First-principles data

TaIr2Cu (I4/mmm); DFT-PBEsol; C13: 260.3 GPa; C33: 388.0 GPa; C44: 156.2 GPa; Poisson's ratio from the Hill-averaged bulk and shear moduli: 0.324; longitudinal acoustic velocity (polycrystalline average): 4.936 km s⁻¹; polycrystalline shear wave velocity: 2.519 km s⁻¹
Pt3Al2 (P63/mmc); DFT-PBEsol; mean atomic volume: 16.3 Å³/atom